Computed values

LC-ωPBE-D3(BJ)/SMD//B3LYP-D4 predicts that the aqueous cleavage of the Sn-O bond of Sn(OH)3-OSn(OH)3 (a cluster model of SnO2) by F⁻ (6 further explicit waters, etchant at 1 mol/L, a path on which the metal first binds the new group) (remark: this method missed its lab check; no saddle was found, so a constrained structure stands in for it; includes the metal's uptake of water; the metal may hold too few waters; forms with a further bridge, which can be much lower, were left out) has a Gibbs free energy of TS2 (Sn–O bond cleavage) relative to the separated reactants at 25 °C of -89.6 kJ/mol.
PBE0-D3(BJ)/SMD//B3LYP-D4 predicts that the wet-etch step in which aqueous F⁻ breaks the Hf-N bond of Hf(OH)3-NHHf(OH)3 (a surface cluster model of surface-oxidized hafnium nitride) (3 additional explicit waters, etchant concentration 1 mol/L, via initial coordination of the entering group to the metal) (remark: this method missed its lab check; includes the metal's uptake of water; the metal may hold too few waters; forms with a further bridge, which can be much lower, were left out) has a Gibbs free energy of TS2 (Hf–N bond cleavage) relative to the separated reactants at 25 °C of -106.6 kJ/mol.
LC-ωPBE-D3(BJ)/SMD//B3LYP-D4 gives the reaction of Si(OH)3-OH with the HF2⁻ ion in water that breaks the Si-O bond (explicit solvation by 6 further H2O, 1 mol dm⁻³ etchant, by an associative mechanism) (remark: this method missed its lab check; in ωB97M-V/SMD it lies below a neighboring minimum, so is no barrier from that side) a Gibbs free energy of the second transition state (H transfer) relative to the separated reactants at 25 °C of 36.1 kJ/mol.
r²SCAN-D4/SMD//B3LYP-D4 gives HF2⁻-induced splitting of Si(OH)2F-OSi(OH)3 (SiO2 model cluster) at its Si–O bond under aqueous conditions (explicit solvation by 4 further H2O, 1 mol dm⁻³ etchant, by an associative mechanism) (remark: this method missed its lab check; the vibrations don't confirm a saddle) a Gibbs free energy ΔG at 25 °C of the second transition state, in which the Si–O bond breaks and H is transferred, referenced to infinitely separated reactants of 20.3 kJ/mol.
PBE0-D3(BJ)/SMD//B3LYP-D4 gives H3PO4-assisted hydrolysis of the Ge–Si bond in the SiGe cluster model GeH(SiH3)(OH)-SiH3 in aqueous solution (adduct-free direct pathway, 1 M etchant, 3 added explicit waters) (remark: this method missed its lab check; in ωB97M-V/SMD it lies below a neighboring minimum, so is no barrier from that side) a Gibbs free energy of the second transition state (H transfer) relative to the separated reactants at 25 °C of 155.1 kJ/mol and a Gibbs energy ΔG of transition state 3 (involving 2 hydrogen transfers) at 25 °C referenced to the reactants at infinite separation of 151.4 kJ/mol.
LC-ωPBE-D3(BJ)/SMD//B3LYP-D4 gives OH⁻/N(CH3)4⁺ etching of the Si-H bond of SiF3-H in water (3 extra explicit H2O, [preassociated etchant] = 1 M, associative mechanism) (remark: this method missed its lab check; in ωB97M-V/SMD it lies below a neighboring minimum, so is no barrier from that side) a ΔG of TS2 vs. separated reactants (Si–O formation, 25 °C) of -47.4 kJ/mol.
ωB97M-V/SMD//B3LYP-D4 predicts that H2O2/HCl oxidation of the Ge-Ge bond in GeH(GeH3)(OH)-GeH3, a cluster model of germanium, in water (multi-step oxidation pathway, 3 extra explicit waters, 1 mol L⁻¹ pre-associated etchant) (remark: this method missed its lab check; in ωB97M-V/SMD it lies below a neighboring minimum, so is no barrier from that side) has a Gibbs free energy of the second transition state (H transfer) relative to the separated reactants at 25 °C of 25.8 kJ/mol.
r²SCAN-D4/SMD//B3LYP-D4 gives H3PO4-assisted hydrolysis of the Si–N bond in the SiCN cluster model Si(OH)3-N(CH3)SiH3 in aqueous solution (explicit solvation by 3 further H2O, 1 mol dm⁻³ etchant, by an associative mechanism) (remark: this method missed its lab check; in ωB97M-V/SMD it lies below a neighboring minimum, so is no barrier from that side) a Gibbs free energy of the second transition state (H transfer) relative to the separated reactants at 25 °C of 2.1 kJ/mol and a G(TS3, Si-N breaking) − ΣG(isolated reactants) at 25 °C of 11.0 kJ/mol.